Computed values

Ge–O bond cleavage in Ge(SiH₃)₃-OH (a cluster model of SiGe) by H₃PO₄ in aqueous solution, 3 additional explicit water molecules, 1 M etchant, direct pathway without adduct formation; ωB97M-V/SMD//B3LYP-D4 (remark: this method missed its lab check; the change with temperature is unreliable); Gibbs free energy barrier at 80 °C (largest rise from the reactants or any preceding minimum): 62.1 kJ/mol; base-10 logarithm of the per-bond Eyring rate in s⁻¹ at 80 °C and an etchant concentration of 1 mol L⁻¹: 3.7; Gibbs free energy barrier at 160 °C (largest rise from the reactants or any preceding minimum): 79.3 kJ/mol; base-10 logarithm of the per-bond Eyring rate in s⁻¹ at 160 °C and an etchant concentration of 1 mol L⁻¹: 3.4
gaseous Sn(OH)(dmamp), name: (1-dimethylamino-2-methyl-2-propoxo)(hydroxo)tin; binary-encounter-Bethe (BEB) theory on G0W0 levels//ωB97X-D3(BJ) (remark: not checked against measurements); electron-impact TICS at 10 eV: 0.429 Å²; electron-impact TICS at 12 eV: 1.51 Å²; electron-impact TICS at 15 eV: 4.27 Å²; electron-impact TICS at 20 eV: 10.3 Å²; electron-impact TICS at 30 eV: 19.1 Å²; electron-impact TICS at 50 eV: 26.3 Å²
amorphous In-Ga-Zn oxide (In:Ga:Zn = 2:1:2), O atom (bonded to 1 In, 1 Ga and 1 Zn; 2.50 Å from the defect) at an O vacancy with one H 3.5 Å away (charge -1; as H on metal; the missing O was bonded to 1 In, 1 Ga and 1 Zn; the metals nearest to the vacant site are Zn at 1.7 Å, In at 1.9 Å, In at 2.4 Å, Zn at 3.3 Å and In at 3.4 Å); r²SCAN (remark: such values missed their lab check; a learned potential made the glass; it may ionize in a larger cell; metals trap two of the electrons, and in HSE06 such forms are almost never as stable as charge +1); ¹⁷O quadrupole coupling constant (C_Q): 4.41 MHz; EFG asymmetry parameter η: 0.45
CH₂CHCHCH_ads → CHCHCHCH_ads + H_ads on aluminum-terminated Ni₂Al₃(101̄1); harmonic transition-state theory on rev-vdW-DF2 (remark: this method missed its lab check on barriers); log10 of the rate constant of the forward reaction in s⁻¹ at 200 °C: 0.1; log10 of the rate constant of the forward reaction in s⁻¹ at 300 °C: 2.5; log10 of the rate constant of the forward reaction in s⁻¹ at 400 °C: 4.2; log10 of the reverse rate constant in s⁻¹ at 300 °C, per site at unit coverages: 4.0
cubic Y₂O₃, pair made of the oxygen vacancy and a silicon substitutional on yttrium, charge -1, C1 symmetry, local vibrational mode: the 2nd highest of 2; r²SCAN (remark: its lab check passed, but had no case like this); Δω_harm (²⁸Si→³⁰Si at defect Si): -5.0 cm-1
clean m-ZrO₂(1̄11), ligand transfer O* + COF2 → O-COF* + F*, which hands F to a top Zr atom (originally bonded to 6 O), 1.33 nm² supercell; HSE06-D3(BJ)//r²SCAN+rVV10 (remark: not checked against measurements; the ligand ends on another atom); ΔE from the separated reactants to the product: -2.84 eV
gas-phase formation of Ta(OH)₄Br and HBr from Ta(OH)₃Br₂ and H₂O by protonolysis; transition-state theory with Eckart tunneling on ωB97M-V//ωB97X-D3(BJ) (remark: this method missed its lab check on rates; overstated, as the saddle lies below the reactants); log10 per-collision reaction probability (HPL, 100 °C): -3.4; log10 per-collision reaction probability (HPL, 200 °C): -3.8; log10 per-collision reaction probability (HPL, 300 °C): -4.0; log10 per-collision reaction probability (HPL, 400 °C): -4.2
amorphous In-Zn oxide (In:Zn = 1:2), O atom (bonded to 1 In and 3 Zn; 2.87 Å from the defect) at an O vacancy holding one H (charge +1; as H on metal; the missing O was bonded to 3 In and 2 Zn; nearest metals Zn at 1.9 Å, In at 2.1 Å, In at 2.5 Å, In at 2.7 Å and Zn at 2.7 Å); r²SCAN (remark: such values missed their lab check; a learned potential made the glass); ¹⁷O quadrupole coupling constant (C_Q): 1.98 MHz; EFG asymmetry parameter η: 0.41
amorphous In-Ga oxide (In:Ga = 3:1), Ga atom (with a share of the trapped electrons; neighbours O at 1.84, 1.85 and 2.01 Å; nearest metal In at 2.68 Å; 1.64 Å from the defect) at an O vacancy (charge 0; the missing O was bonded to 2 In and 1 Ga; nearest metals In at 1.6 Å, Ga at 1.6 Å, In at 2.3 Å, In at 3.2 Å and Ga at 3.5 Å); LAK on r²SCAN geometries (remark: such values missed their lab check; a learned potential made the glass); ⁷¹Ga QCC (C_Q): 29.5 MHz; EFG asymmetry parameter η: 0.32
alpha-Al₂O₃, phosphorus substitutional on oxygen, neutral charge state with 1 unpaired electron; r²SCAN + T-matrix (remark: not checked against measurements; leaves out scattering by the defect's spin or reorientation); lowest frequency of resonant phonon scattering, identified from phase shifts, sharp or broad: 4.8 THz
amorphous In-Ga-Zn oxide (In:Ga:Zn = 1:3:2), O atom (bonded to 1 In and 2 Ga; 2.86 Å from the defect) at interstitial H (charge -1; as a hydroxyl; nearest metals Ga at 2.4 Å, Ga at 2.7 Å, Ga at 2.7 Å, Zn at 2.7 Å and Zn at 2.7 Å); r²SCAN (remark: not checked against measurements; a learned potential made the glass; metals trap two of the electrons, and in HSE06 such forms are almost never as stable as charge +1; includes a lasting rearrangement of the glass; without the cell's charged background, about 0.2 eV higher per unit of positive charge; with the core hole its sign may differ); O 1s binding energy shift without final-state effects, relative to the O average in the defect-free film: 0.23 eV; O 1s binding energy shift in the initial-state approximation, relative to the same atom without the defect: 0.03 eV
two-Si-coordinated N dangling bond with extra H near the interface of Si₃N₄ and the polar faces of Al₀.₂₅Ga₀.₇₅N, Al₀.₂₅Ga₀.₇₅N(0001) metal face/a-Si₃N₄ interface 1, 5.3 Å into the Si₃N₄; r²SCAN (remark: one site in one model; a lower structure may be missing; a form with H as a separate proton is probably lower; not checked against measurements); E_b,H (positive if bound) w.r.t. interstitial H 5.7 Å into amorphous Si₃N₄ at E_F = E_V(Al₀.₂₅Ga₀.₇₅N): -0.66 eV
silicon (100)-(2×1) with a single chlorine on each dimer atom, etch step (*Si)2(*SiCl)SiCl + H(g) → (*Si)(*SiCl)SiHCl + *Si• (H• breaking the Si-Si back bond), 1.18 nm² supercell; HSE06-D3(BJ)//r²SCAN+rVV10 (remark: not checked against measurements); E_ads before reaction (negative = bound): -0.03 eV; ΔE from the separated reactants to the product: -0.82 eV
clean α-quartz SiO₂(0001) terminated with Si–O–Si bridges, reaction ZrCl4 → ZrCl3* + Cl* (dissociative adsorption), cell area 1.44 nm²; rev-vdW-DF2//r²SCAN+rVV10 (remark: r2SCAN+rVV10 missed its lab check on barriers; another bond may react more easily; may be largely strain); reverse barrier height: -0.01 eV
Mo((CH3)3CNH)((CH3)3CN)N adsorbed on Mo/N-terminated β-Mo2N(001); rev-vdW-DF2; adsorbate net charge from Bader charge analysis: -1.07 e; ΔΦ upon adsorption (1 adsorbate per 1.62 nm²): -0.61 eV; largest harmonic frequency of the adsorbed species: 3301 cm-1
HfZrO₄ (Pc), pair made of a lanthanum substitutional on zirconium and a fluorine substitutional on oxygen, polar orthorhombic phase, Hf and Zr in alternate (001) planes, charge +1, spin 1/2, on the O site with 2 Hf and 1 Zr at a mean 2.11 Å, about C1 symmetry, nucleus: Hf with 7 O at 2.01 to 2.33 Å, 2.09 Å from the atom with the most spin; HSE (remark: a lower, rearranged state exists; the isotropic part lacks core polarization); principal component of A(¹⁷⁷Hf) with the smallest absolute value: -23.1 MHz; ¹⁷⁷Hf A-tensor eigenvalue of intermediate magnitude: -24.2 MHz; ¹⁷⁷Hf A-tensor eigenvalue of largest magnitude: -26.7 MHz
ZrSi₂ (Cmcm), Ru impurity, chemical potentials bounded by the elemental phases or spontaneous vacancy formation, competing compounds not considered; r²SCAN (remark: not checked against measurements); activation energy for interstitial diffusion at equilibrium under Zr-rich conditions, referenced to the most stable site: 3.73 eV; activation energy for interstitial diffusion at equilibrium under Si-rich conditions, referenced to the most stable site: 3.73 eV
α-Si₃N₄, interstitial manganese atom; r²SCAN with HSE06 band edges (remark: a lower state may be missing; a further charge may be stable; a charge may not be stable; the carriers may be the host's own); lowest thermodynamically stable charge state: -4 e
beta-Ga2O3 (C2/m), Te on O's site, charge +2, on the O site with 3 Ga at 1.84 to 1.94 Å; r²SCAN (remark: such values missed their lab check, which had only other elements); initial-state chemical shift of the gallium 2p binding energy for one atom 4.3 Å from the centre of the defect, referenced to the perfect lattice: 1.04 eV
Zr-O bond breaking by H2O in the water-solvated Zr(OH)F₂-OZr(OH)₃ cluster model of ZrO₂, hydrolysis in pure water, 3 additional explicit water molecules; ωB97M-V/SMD//B3LYP-D4 (remark: this method missed its lab check; the change with temperature is unreliable; the metal has fewer neighbors than in many solids, so may react far more easily than its film; the metal may hold too few waters; ωB97M-V's barriers on metals are below measured ones; forms with a further bridge, which can be much lower, were left out); Gibbs free energy barrier at 80 °C (largest rise from the reactants or any preceding minimum): 54.0 kJ/mol; log10 of the per-bond transition state theory rate in s⁻¹ at 80 °C in pure H2O: 4.9; Gibbs free energy barrier at 160 °C (largest rise from the reactants or any preceding minimum): 55.7 kJ/mol; log10 of the per-bond transition state theory rate in s⁻¹ at 160 °C in pure H2O: 6.2
MgZnO₂ (Pmc21) with Zr replacing 12.5% of the Mg atoms, i.e. 2.6×10²¹ Zr atoms per cm³, ordered (non-random) alloy, ordered array of neutral dopants, undoped-host r2SCAN cell, site point group Cs, SOC off; TASK on r²SCAN geometries (remark: not checked against measurements; the host is distorted throughout the cell; another form is close in energy, and other methods may prefer it); ΔE_VBM (doped minus undoped, host cores aligned): -0.210 eV; spectral weight retained by the valence band edge: 73 %; Zr character at the top of the valence band: 0.2 %
gaseous ZnF(NH2), name: amidofluorozinc; G0W0@ωB97X-D3(BJ)//ωB97X-D3(BJ) (remark: not checked against measurements); E_B of occupied level 2 (numbered from the HOMO, degenerate levels grouped): 13.4 eV; E_B of occupied level 3 (numbered from the HOMO, degenerate levels grouped): 13.6 eV; E_B of occupied level 4 (numbered from the HOMO, degenerate levels grouped): 14.1 eV; E_B of occupied level 5 (numbered from the HOMO, degenerate levels grouped): 16.2 eV; E_B of occupied level 6 (numbered from the HOMO, degenerate levels grouped): 18.2 eV; E_B of occupied level 7 (numbered from the HOMO, degenerate levels grouped): 18.3 eV
(2×2)-O_fcc/Pt(111) at θ_O = 0.25, O atom (in CO; bonded to C) of the adsorbed product of the step Ru(dmbd)(CO)3 → Ru(dmbd)(CO)2* + CO* (dmbd = 2,3-dimethylbutadiene), coverage 0.94 × 10¹⁴ cm⁻²; r²SCAN+rVV10 (remark: the program warned about the relaxation's electronic state; the product may have lower forms); bond distance R(O–C): 1.14 Å; vertical position with respect to the top non-H surface atom prior to adsorption: 1.9 Å
(0001̄) face of 4H-SiC with one fluorine atom bonded to every surface carbon atom, etch step (*Si)3CF + HF(g) → (*Si)2CHF + *SiF (HF breaking the C-Si back bond), cell area 0.98 nm²; r²SCAN+rVV10 (remark: on the hexagonally stacked one of this polytype's two terraces; other bonds change too); transition-state shift in the cell's outward dipole moment, referenced to the surface before the step: 0.04 e Å